Bi4TeS5 (space group C2/m) was studied in r²SCAN+SOC (remark: The undoped crystal's own electrons and holes change the coefficient by 10 μV/K or more up to 10¹⁸ per cm³ at 300 K, up to 10²⁰ at 600 K and up to 10²⁰ at 900 K, and the second set's often at heavier doping and lower temperature too. Those values, of which some even have their sign reversed, hang on the gap, and on giving electrons and holes the same relaxation time. r2SCAN usually makes a gap too narrow. HSE06 gives these bands a gap of 0.33 eV), where its undoped conductivity over relaxation time (300 K) equals 0.083 ×10¹⁸ per Ω m s, its undoped conductivity over relaxation time (600 K) equals 1.8 ×10¹⁸ per Ω m s and its undoped conductivity over relaxation time (900 K) equals 6.0 ×10¹⁸ per Ω m s.

Within r²SCAN+SOC, Ba9Ge4O (space group I4/m, tetragonal) (remark: The undoped crystal's own electrons and holes change the coefficient by 10 μV/K or more up to 10¹⁸ per cm³ at 300 K, up to 10²⁰ at 600 K and up to 10²⁰ at 900 K, and the second set's often at heavier doping and lower temperature too. Those values, of which some even have their sign reversed, hang on the gap, and on giving electrons and holes the same relaxation time. r2SCAN usually makes a gap too narrow. HSE06 gives these bands a gap of 0.39 eV) is found to have a undoped conductivity over relaxation time (300 K) of 0.0051 ×10¹⁸ per Ω m s, a undoped conductivity over relaxation time (600 K) of 0.37 ×10¹⁸ per Ω m s and a undoped conductivity over relaxation time (900 K) of 1.8 ×10¹⁸ per Ω m s.

Within HSE06+SOC, Sb2OSe2 (space group C2/m, monoclinic) is found to have a undoped conductivity over relaxation time (900 K) of 0.0064 ×10¹⁸ per Ω m s.

silver cadmium oxide (Ag2CdO4) (space group I41/amd, tetragonal) was studied in r²SCAN+SOC (remark: The undoped crystal's own electrons and holes change the coefficient by 10 μV/K or more up to 10¹⁸ per cm³ at 600 K and up to 10²⁰ at 900 K, and the second set's often at heavier doping and lower temperature too. Those values, of which some even have their sign reversed, hang on the gap, and on giving electrons and holes the same relaxation time. r2SCAN usually makes a gap too narrow. HSE06 gives these bands a gap of 1.99 eV), where its undoped conductivity over relaxation time (a, 600 K) equals 0.010 ×10¹⁸ per Ω m s, its undoped conductivity over relaxation time (a, 900 K) equals 0.25 ×10¹⁸ per Ω m s, its undoped conductivity over relaxation time (c, 600 K) equals 0.0054 ×10¹⁸ per Ω m s and its undoped conductivity over relaxation time (c, 900 K) equals 0.12 ×10¹⁸ per Ω m s.

Within r²SCAN+SOC, antiperovskite Nd3InC (remark: The undoped crystal's own electrons and holes change the coefficient by 10 μV/K or more up to 10²¹ per cm³ at 300 K, up to 10²¹ at 600 K and up to 10²¹ at 900 K, and the second set's often at heavier doping and lower temperature too. Those values hang on the overlap, and on giving electrons and holes the same relaxation time. r2SCAN can close a real gap. In the DFT code and without spin-orbit coupling, HSE06 gives these bands no gap) is found to have a undoped conductivity over relaxation time (300 K) of 40 ×10¹⁸ per Ω m s, a undoped conductivity over relaxation time (600 K) of 51 ×10¹⁸ per Ω m s and a undoped conductivity over relaxation time (900 K) of 64 ×10¹⁸ per Ω m s.

La2AuP2O (space group C2/m, monoclinic) was studied in r²SCAN+SOC (remark: The undoped crystal's own electrons and holes change the coefficient by 10 μV/K or more up to 10¹⁹ per cm³ at 300 K, up to 10²⁰ at 600 K and up to 10²⁰ at 900 K, and the second set's often at heavier doping and lower temperature too. Those values, of which some even have their sign reversed, hang on the gap, and on giving electrons and holes the same relaxation time. r2SCAN usually makes a gap too narrow. HSE06 gives these bands a gap of 0.18 eV), where its undoped conductivity over relaxation time (third, 300 K) equals 0.61 ×10¹⁸ per Ω m s, its undoped conductivity over relaxation time (third, 600 K) equals 1.9 ×10¹⁸ per Ω m s and its undoped conductivity over relaxation time (third, 900 K) equals 3.2 ×10¹⁸ per Ω m s.

palladium indium phosphide (Pd5InP) (space group P4/mmm, tetragonal) was studied in r²SCAN+SOC (remark: The undoped crystal's own electrons and holes change the coefficient by 10 μV/K or more up to 10²¹ per cm³ at 300 K, up to 10²¹ at 600 K and up to 10²¹ at 900 K, and the second set's often at heavier doping and lower temperature too. Those values, of which some even have their sign reversed, hang on the overlap, and on giving electrons and holes the same relaxation time. r2SCAN can close a real gap), where its undoped conductivity over relaxation time (300 K) equals 230 ×10¹⁸ per Ω m s, its undoped conductivity over relaxation time (600 K) equals 230 ×10¹⁸ per Ω m s and its undoped conductivity over relaxation time (900 K) equals 240 ×10¹⁸ per Ω m s.

Within r²SCAN+SOC, In2TeSe (space group P-6m2) (remark: The undoped crystal's own electrons and holes change the coefficient by 10 μV/K or more up to 10¹⁸ per cm³ at 600 K and up to 10¹⁹ at 900 K, and the second set's often at heavier doping and lower temperature too. Those values, of which some even have their sign reversed, hang on the gap, and on giving electrons and holes the same relaxation time. r2SCAN usually makes a gap too narrow. HSE06 gives these bands a gap of 0.59 eV) is found to have a undoped conductivity over relaxation time (a, 300 K) of 0.00082 ×10¹⁸ per Ω m s, a undoped conductivity over relaxation time (a, 600 K) of 0.060 ×10¹⁸ per Ω m s, a undoped conductivity over relaxation time (a, 900 K) of 0.33 ×10¹⁸ per Ω m s, a undoped conductivity over relaxation time (c, 300 K) of 0.0026 ×10¹⁸ per Ω m s, a undoped conductivity over relaxation time (c, 600 K) of 0.16 ×10¹⁸ per Ω m s and a undoped conductivity over relaxation time (c, 900 K) of 0.71 ×10¹⁸ per Ω m s.

Within HSE06+SOC, Mo2TeSe2S (space group P3m1, trigonal) is found to have a undoped conductivity over relaxation time (300 K) of 13 ×10¹⁸ per Ω m s, a undoped conductivity over relaxation time (600 K) of 14 ×10¹⁸ per Ω m s and a undoped conductivity over relaxation time (900 K) of 15 ×10¹⁸ per Ω m s.

Within HSE06+SOC, zirconium silicon telluride (ZrSiTe) (space group P4/nmm, tetragonal) is found to have a undoped conductivity over relaxation time (300 K) of 240 ×10¹⁸ per Ω m s, a undoped conductivity over relaxation time (600 K) of 240 ×10¹⁸ per Ω m s and a undoped conductivity over relaxation time (900 K) of 240 ×10¹⁸ per Ω m s.

Within r²SCAN+SOC, stannite Ag2CdGeSe4 (remark: The undoped crystal's own electrons and holes change the coefficient by 10 μV/K or more up to 10¹⁹ per cm³ at 600 K and up to 10²⁰ at 900 K, and the second set's often at heavier doping and lower temperature too. Those values, of which some even have their sign reversed, hang on the gap, and on giving electrons and holes the same relaxation time. r2SCAN usually makes a gap too narrow. HSE06 gives these bands a gap of 0.81 eV) is found to have a undoped conductivity over relaxation time (300 K) of 0.0066 ×10¹⁸ per Ω m s, a undoped conductivity over relaxation time (600 K) of 0.26 ×10¹⁸ per Ω m s and a undoped conductivity over relaxation time (900 K) of 1.1 ×10¹⁸ per Ω m s.

magnesium gold gallium selenide (Mg2AuGaSe4) (space group I-42m, tetragonal) was studied in r²SCAN+SOC (remark: The undoped crystal's own electrons and holes change the coefficient by 10 μV/K or more up to 10¹⁸ per cm³ at 900 K, and the second set's often at heavier doping and lower temperature too. Those values hang on the gap, and on giving electrons and holes the same relaxation time. r2SCAN usually makes a gap too narrow. HSE06 gives these bands a gap of 1.85 eV), where its undoped conductivity over relaxation time (a, 900 K) equals 0.0045 ×10¹⁸ per Ω m s and its undoped conductivity over relaxation time (c, 900 K) equals 0.0038 ×10¹⁸ per Ω m s.

Hg2CdTe3 (space group Cc) was studied in HSE06+SOC, where its undoped conductivity over relaxation time (third, 300 K) equals 0.030 ×10¹⁸ per Ω m s, its undoped conductivity over relaxation time (third, 600 K) equals 0.35 ×10¹⁸ per Ω m s and its undoped conductivity over relaxation time (third, 900 K) equals 0.97 ×10¹⁸ per Ω m s.

ScRhSi2 (space group Pnma) was studied in HSE06+SOC, where its undoped conductivity over relaxation time (300 K) equals 130 ×10¹⁸ per Ω m s, its undoped conductivity over relaxation time (600 K) equals 130 ×10¹⁸ per Ω m s and its undoped conductivity over relaxation time (900 K) equals 130 ×10¹⁸ per Ω m s.

HfTi2Ni2Pd2As4 (space group Pm) was studied in r²SCAN+SOC (remark: The undoped crystal's own electrons and holes change the coefficient by 10 μV/K or more up to 10²⁰ per cm³ at 300 K, up to 10²¹ at 600 K and up to 10²¹ at 900 K, and the second set's often at heavier doping and lower temperature too. Those values, of which some even have their sign reversed, hang on the overlap, and on giving electrons and holes the same relaxation time. r2SCAN can close a real gap. HSE06 gives these bands no gap), where its undoped conductivity over relaxation time (third, 300 K) equals 5.8 ×10¹⁸ per Ω m s, its undoped conductivity over relaxation time (third, 600 K) equals 8.3 ×10¹⁸ per Ω m s and its undoped conductivity over relaxation time (third, 900 K) equals 10 ×10¹⁸ per Ω m s.

barium silver vanadium sulfide (BaAgVS4) (space group P21/m, monoclinic) was studied in r²SCAN+SOC (remark: The undoped crystal's own electrons and holes change the coefficient by 10 μV/K or more up to 10¹⁸ per cm³ at 900 K, and the second set's often at heavier doping and lower temperature too. Those values hang on the gap, and on giving electrons and holes the same relaxation time. r2SCAN usually makes a gap too narrow. HSE06 gives these bands a gap of 1.83 eV), where its undoped conductivity over relaxation time (600 K) equals 0.00014 ×10¹⁸ per Ω m s and its undoped conductivity over relaxation time (900 K) equals 0.0092 ×10¹⁸ per Ω m s.